the reaction SiH2Cl2* → SiH2Cl* + Cl* on Si-terminated C54-TiSi2(111) precovered with 10.3 Cl per nm² (supercell area of 1.36 nm²) was studied in harmonic transition-state theory on r²SCAN+rVV10//rev-vdW-DF2 (remark: the same calculation in rev-vdW-DF2 missed its lab check on clean surfaces' barriers; the surface itself rearranges; the layer rearranges into a lower form than its reference; an adsorbed state may be short-lived; the layer has a lower arrangement that the search missed; counts from the reactant's rearranged layer; may include a further rebuilding of the surface; only an estimate, as no saddle converged), where its log10 k_fwd (s⁻¹) at 200 °C equals -24.9, its log10 k_fwd (s⁻¹) at 300 °C equals -18.8, its log10 k_fwd (s⁻¹) at 400 °C equals -14.5 and its log10 of the reverse rate coefficient in s⁻¹ per surface site at 300 °C, for unit coverages of the reacting species equals -16.2.
F⁻ attack on a Si(NH2)3-CH2SiH3 cluster representing SiCN with Si–C bond rupture in aqueous medium (associative pathway, 3 additional explicit waters, etchant concentration 1 mol/L) was studied in DLPNO-CCSD(T)/CBS//B3LYP-D4 plus ωB97M-V/SMD solvation (remark: this method missed its lab check), where its ΔG(separated reactants → reactant complex) at 25 °C equals 29.7 kJ/mol, its Gibbs free energy of the first transition state (Si-F bond formation) relative to the separated reactants at 25 °C equals 78.5 kJ/mol, its Gibbs energy of the addition intermediate at 25 °C measured from the isolated reactants equals 62.6 kJ/mol, its relative free energy of TS2 at 25 °C (Si-C cleavage and H transfer, separated reactants taken as zero) equals 148.9 kJ/mol and its ΔGPC relative to isolated reactants (T = 25 °C) equals -41.6 kJ/mol.
The reaction O-H* + O-MoOCl3* → (O)2MoOCl2* + HCl (later ligand exchange; following O-H* + MoOCl4 → O-MoOCl3* + HCl; the grafted Mo is bonded to one O and one OH of the surface) on amorphous SiO2 with 4.1 OH/nm² (1.45 nm² supercell) was studied in transition-state theory on HSE06-D3(BJ)//r²SCAN+rVV10 (remark: r2SCAN+rVV10 missed its lab check on barriers; one patch of a glass that a learned potential made), where its log10 of k in 1/s for the activated step at a temperature of 100 °C equals -1.1, its log10 of k in 1/s for the activated step at a temperature of 200 °C equals 1.8, its log10 of k in 1/s for the activated step at a temperature of 300 °C equals 3.6 and its log10 of k in 1/s for the activated step at a temperature of 400 °C equals 4.9.
Within PBE0-D3(BJ), the gas-phase reaction ZnI2 + HF → ZnFI + HI (remark: not checked against measurements; the saddle lies below the separated products; the barrier from the reactants' complex may be much higher) is found to have a one-step barrier height in enthalpy at 298 K with respect to the free reactants of 61.4 kJ/mol and an Eyring activation entropy of one step at 298 K and 1 bar, with separated reactants as reference of -112 J/(mol K).
Within ωB97X-D3(BJ), the product adduct in the gas-phase ligand-exchange reaction of TiI4 with AlCl3 to give TiClI3 and AlCl2I (singlet state) is found to have a length of the Ti–I bond that is cleaved in the reaction of 4.73 Å, a Mayer bond order of the Ti–I bond broken in the reaction of 0.00, a length of the Al–Cl bond that is cleaved in the reaction of 2.22 Å, a Mayer bond order of the Al–Cl bond broken in the reaction of 0.74, a Ti-Cl internuclear distance for the bond formed in going from reactants to products of 2.46 Å and a MBO of the Ti–Cl bond that forms in the reaction of 0.61.
the gas-phase dissociative ionization e⁻ + PCl2(SMe) → PCl2 + SMe⁺ + 2 e⁻ was studied in CCSD(T)//ωB97X-D3(BJ) (remark: not checked against measurements), where its thermochemical threshold Eth(0 K) equals 11.88 eV.
Interstitial Ni in alpha-Al2O3 [R-3c] (charge +2, 2 unpaired electrons, no free-carrier scattering, 1e20 defects/cm³, averaged over directions) was studied in HSE06 (partly with r²SCAN force constants) + T-matrix and Boltzmann transport (remark: the same calculation in r2SCAN missed its lab check on dopants that give free carriers; the defect's scattering is probably a little low; leaves out scattering by the defect's spin or reorientation), where its phononic thermal conductivity kph at 200 K equals 49.1 W/m-K, its phononic thermal conductivity kph at 400 K equals 21.4 W/m-K and its phononic thermal conductivity kph at 600 K equals 14.5 W/m-K.
The reaction HfCp2Cl2 → HfC10H8Cl* + H* + H* + Cl* (in which further bonds part too; HfCp2Cl2 = dichlorobis(cyclopentadienyl)hafnium) on W (110), bare (surface cell area 1.13 nm²) was studied in r²SCAN+rVV10 (remark: not checked against measurements; other bonds change too), where its reaction energy to the adsorbed products relative to the separated reactants (annealed surface) equals -6.07 eV.
one silver atom incorporated in MnP-type RhSi at the silicon lattice site 4.2 Å below the (011) surface terminated by silicon (b < a < c setting) was studied in rev-vdW-DF2 (remark: this method missed its lab check on pure metals), where its substitution energy of Ag for Si relative to bulk Ag and bulk Si equals 3.42 eV.
Within r2SCAN, a random zinc-blende GaAs0.5P0.5 alloy is found to have an a0 of 5.559 Å, a mean nearest-neighbour As-Ga distance of 2.441 Å and a mean nearest-neighbour Ga-P distance of 2.374 Å.
a shorted capacitor of tetragonal (P4mm) PbTiO3 (001) between SrO-ended SrRuO3(001) electrodes (9 cation planes thick, ending in TiO2, cubic perovskite SrRuO3 strained to fit the film, abrupt single-domain model, polarity named as it started) was studied in TASK on r²SCAN+rVV10 geometries (remark: not checked against measurements; the film is so thin that its interfaces distort its middle; the film lost most of its polarization as it relaxed; sensitive to spin), where its out-of-plane electric field Ez inside the film (negative if antiparallel to P) equals -0.2 MV/cm.
Within RPBE//r²SCAN+rVV10, the reaction SiCl2(g) + H* → SiHCl2* (insertion in a surface bond) at a surface Si atom on H-terminated Si(111) (1.15 nm² supercell) (remark: not checked against measurements) is found to have an adsorption energy prior to reaction, negative for binding of 0.10 eV and a ΔE_rxn from the separated reactants to the product of -1.08 eV.